DFT results

bilayer of α-In2Se3 (fourfold side down) on α-In2Se3 (fourfold side up) in AcBbA CbBaC stacking, registry given bottom first, anions in caps by LDA (remark: not checked against measurements) → energy relative to AcBbA BaAcB stacking -9.96 meV per unit cell, interlayer spacing d (between the facing atomic planes) 2.808 Å, frequency of the shearing vibration between rigid layers 14.8 cm-1, wavenumber of the rigid-layer breathing mode 21.5 cm-1
a bilayer of α-In2Se3-type Ga2Se3 (fourfold side down) on α-In2Se3-type Ga2Se3 (fourfold side up) with its upper layer shifted 5/6 of the cell's long diagonal from AcBbA AcCbA stacking, sites lettered from the bottom, anions in capitals, AcBbA BaAcB is at 1/3 by r2SCAN+rVV10 (remark: not checked against measurements) → energy relative to AcBbA BaAcB stacking 39.72 meV per unit cell, interlayer spacing d (between the facing atomic planes) 3.568 Å